Calculated properties

chalcopyrite AgGaS2 (I-42d) / r2SCAN / min. optical phonon freq. at Γ (imag. as negative): 34.43 1/cm / mean clamped-ion dielectric constant: 6.242 / long-wavelength refractive index n<sub>∞</sub> averaged over polarisation directions: 2.498 [measured: electronic permittivity 5.7 (chalcopyrite), refractive index 2.4 (chalcopyrite)]
triclinic Al1 Nb1 W10 (P-1) / PBEsol / Θ<sub>D</sub> (elastic): 364.2 K